Calculated properties

At the LDA level, tetragonal HfTaNb (space group I4mm, No. 107) shows a mean atomic volume of 18.4 Å^3/atom.